## Eu1 F6 Pu1 (R-3m)
r2SCAN+U results
volume: 23 Å³/atom

## Ir3Ge2 (Cmcm)
r²SCAN results
volume: 15 Å³/atom

## B1 Br12 La7 (R-3)
r2SCAN+rVV10 results
volume: 34 Å³/atom

## La2Pd3AgGe4 (P-4m2)
r²SCAN results
volume: 20 Å³/atom

## C10H16Cl2N2O4 (P21/c)
r2SCAN+rVV10 results
volume: 10 Å³/atom

## As12 Lu5 Ni16 Zr3 (P-62m)
r²SCAN results
volume: 15 Å³/atom

## Ti3InBi5 (P6/mmm)
r2SCAN+rVV10 results
volume: 28 Å³/atom

## Ga12 La2 Pt7 (P-6)
r²SCAN results
volume: 17 Å³/atom